First-principles data

Ga$_{4}$In$_{3}$As$_{2}$Sb$_{5}$ (space group P1, no. 1), sulfur replacing arsenic (S$_{\mathrm{As}}$) (next to 3 Ga and 1 In), 1 out of 4
functional: HSE06
remark: doubtful
substitution energy: 0.41 eV

Sb2OSSe (space group C2/m, No. 12), nanosheet, 1 layer thick
functional: HISS+SOC
theoretical band gap: 2.64 eV

ScCoSn4 (space group Fmmm), Zn substituting for Co, 1 in 4
functional: optB88-vdW
remark: doubtful: it includes the strain energy of another functional's geometry
substitution energy: 0.86 eV

PdPt3S8 (space group C2/m)
functional: HSE06
theoretical band gap: 0.00 eV

SnGe$_{13}$ (space group Imm2, no. 44), neutral interstitial germanium (Ge$_{\mathrm{i}}$), Sn-rich case, periodic cell with 28 atoms
functional: HSE06
remark: doubtful: it includes the strain energy of another functional's geometry
defect formation energy: 4.10 eV

SnSi$_{7}$GeC (space group Cm, no. 8)
functional: r2SCAN
volume: 19.3 Å³/atom

Ag$_{2}$Te$_{3}$ (space group Immm, no. 71)
functional: PET-MAD-S 1.6 (machine-learned potential)
volume: 28.9 Å³/atom

Zn$_{2}$Co$_{5}$Mn (space group I4/mmm, no. 139)
functional: HSE06
remark: doubtful: it includes the strain energy of another functional's geometry
energy of formation: -0.01 eV/atom

Ta2Pt3S2Se8 (space group P-1), Bi substituting for Ta, 1 in 4
functional: rVV10
density of states within about 0.4 eV of the Fermi level: 0.299 states/eV per atom

Cu$_{2}$Mg$_{2}$Ca (space group I4/mmm, no. 139)
functional: r2SCAN+D3(BJ)
density of states within about 0.4 eV of the Fermi level: 0.437 states/eV per atom

(101) Mo$_{4}$W$_{5}$ surface (space group I4/mmm, no. 139), 11.9 Å thick
functional: PBEsol
surface energy: 3.85 J/m2

Al$_{3}$CoMn$_{2}$ (space group P4/mmm, no. 123), neutral cobalt vacancy defect (Vac$_{\mathrm{Co}}$), 24-site supercell, all Δμ = 0 relative to the elemental phases
functional: vdW-DF2
remark: doubtful: it includes the strain energy of another functional's geometry
defect formation energy: 0.97 eV

Al$_{6}$N$_{5}$P (space group R3, no. 146)
functional: PBEsol
onset of strong absorption (10 per μm): 3.891 eV
reflectance at 589 nm: 19.42 %
refractive index at 589 nm: 2.576
extinction coefficient at 589 nm: 0.000
refractive index at 193 nm: 2.979
extinction coefficient at 193 nm: 1.730

Sn$_{2}$Rh (space group I4/mcm, no. 140)
functional: PBEsol
theoretical band gap: 0.00 eV
experimental value: band gap 0 eV (C16, a metal, no gap)

(100) InAg$_{2}$Sr$_{2}$ surface (space group C2/c, no. 15), 5.1 Å thick
functional: r2SCAN
work function: 2.40 eV

MgMn2F6 (space group R-3), (0001) surface, 20.3 Å film
functional: PBEsol
remark: doubtful: the cell's symmetry or starting geometry may have kept it from a lower structure
surface energy: 0.42 J/m2